Calculated properties

At the HSE level, ScCuSe2 [R-3m] (remark: without LO-TO splitting) shows a highest optical phonon frequency at Γ of 319 cm-1.
According to HSEsol, HfRuCoZn [F-43m] (remark: without LO-TO splitting) has a highest optical phonon frequency at Γ of 207 cm-1.
At the r²SCAN level, Os6AlSi [P4/mmm] (on the lattice of Ni6AlSi) (remark: without LO-TO splitting) shows a highest optical phonon frequency at Γ of 498 cm-1.
According to GAM, SrCa2S3 [P-3m1] (remark: without LO-TO splitting) has a highest optical phonon frequency at Γ of 300 cm-1.
According to PET-OMat-S (machine-learned potential), BeO (beryllia) [Pm-3n] (at 15 GPa) (remark: without LO-TO splitting) has a highest optical phonon frequency at Γ of 1104 cm-1. Experiment gives BeO (bromellite, P63mc) at ambient pressure a highest zone-centre phonon of 1097 cm⁻¹ (Raman).
At the r2SCAN+D3(BJ) level, YBiO2I2 [P4mm] (remark: without LO-TO splitting) shows a highest optical phonon frequency at Γ of 478 cm-1.
At the PBE0 level, AgAlSe2 (silver aluminum diselenide) [P3m1] (+0.75% uniaxial strain along [1-100]) (remark: without LO-TO splitting) shows a highest optical phonon frequency at Γ of 367 cm-1.
According to PET-OMat-S (machine-learned potential), Hg4S2SeTe [C2/m] (remark: without LO-TO splitting) has a highest optical phonon frequency at Γ of 171 cm-1.